Computed values

ωB97M-V/SMD//B3LYP-D4 predicts that the first transition state in the aqueous cleavage of the Si-N bond of Si(NH2)3-NHSi(OH)3 (a cluster model of silicon nitride) by acid hydrolysis with H3O⁺ (3 further explicit waters, etchant at 1 mol/L, associative path; at this point: Si-O forms) has a Wiberg bond index of the Si–N bond to the leaving group of 0.79, a q_IAO(central Si) of 1.76 e, a leaving N atom charge (IAO) of -1.21 e and a Wiberg bond index of the forming Si–O bond of 0.13.
ωB97M-V/SMD//B3LYP-D4 gives the fourth transition state in the aqueous cleavage of the Si-N bond of Si(NH2)2(OH)-NHSiH3 (a cluster model of silicon nitride) by HF2⁻ with NH4⁺ (3 further explicit waters, etchant at 1 mol/L, its parts already together, associative path; at this point: H transfer) a Wiberg bond index of the Si–N bond to the leaving group of 0.52, a q_IAO(central Si) of 1.84 e and a leaving N atom charge (IAO) of -1.02 e.
ωB97M-V/SMD//B3LYP-D4 predicts that the fourth transition state in the aqueous cleavage of the Si-N bond of Si(NH2)2(OH)-NHSiH3 (a cluster model of silicon nitride) by water (helped by NH4⁺) (3 further explicit waters, etchant at 1 mol/L, associative path; at this point: Si-N breaks) has a Wiberg bond index of the Si–N bond to the leaving group of 0.19, a q_IAO(central Si) of 1.79 e and a leaving N atom charge (IAO) of -0.98 e.
ωB97M-V/SMD//B3LYP-D4 predicts that the fourth transition state in the aqueous cleavage of the Si-N bond of Si(NH2)3-N(SiH3)2 (a cluster model of silicon nitride) by HF with acetic acid (3 further explicit waters, etchant at 1 mol/L, its parts already together, associative path; at this point: H transfer) has a Wiberg bond index of the Si–N bond to the leaving group of 0.61, a q_IAO(central Si) of 1.74 e and a leaving N atom charge (IAO) of -1.32 e.
ωB97M-V/SMD//B3LYP-D4 predicts that the second intermediate in the aqueous cleavage of the Si-N bond of Si(OPO(OH)2)(OH)2-NHSiH3 (a cluster model of nitride in phosphoric acid) by HF2⁻ (3 further explicit waters, etchant at 1 mol/L, associative path; at this point: adduct) has a Wiberg bond index of the Si–N bond to the leaving group of 0.43, a q_IAO(central Si) of 1.90 e, a leaving N atom charge (IAO) of -0.96 e and a Si-F Wiberg bond order (new bond) of 0.52.
ωB97M-V/SMD//B3LYP-D4 gives the first transition state in the aqueous cleavage of the Si-N bond of Si(OH)2-NH in the ring Si(OH)2NH(SiH2NH) (a cluster model of silicon nitride) by water (helped by H3PO4) (3 further explicit waters, etchant at 1 mol/L, associative path; at this point: Si-O forms) a Wiberg bond index of the Si–N bond to the leaving group of 0.77, a q_IAO(central Si) of 1.86 e, a leaving N atom charge (IAO) of -1.19 e and a Wiberg bond index of the forming Si–O bond of 0.04.
ωB97M-V/SMD//B3LYP-D4 predicts that the third transition state in the aqueous cleavage of the Si-N bond of SiF3-NHSiH3 (a cluster model of silicon nitride) by HF with H3PO4 (3 further explicit waters, etchant at 1 mol/L, its parts already together, associative path; at this point: Si-O forms) has a Wiberg bond index of the Si–N bond to the leaving group of 0.47, a q_IAO(central Si) of 2.05 e, a leaving N atom charge (IAO) of -0.95 e and a Wiberg bond index of the forming Si–O bond of 0.05.
ωB97M-V/SMD//B3LYP-D4 predicts that intermediate INT1 of aqueous-phase Si–N bond scission by OH⁻ in the Si3N4 model cluster Si(OH)₃-NHSiH₃ (3 further explicit waters, etchant at 1 mol/L, associative path; at this point: adduct) has a Wiberg bond index of the Si–N bond to the leaving group of 0.72, a q_IAO(central Si) of 1.82 e and a leaving N atom charge (IAO) of -1.19 e.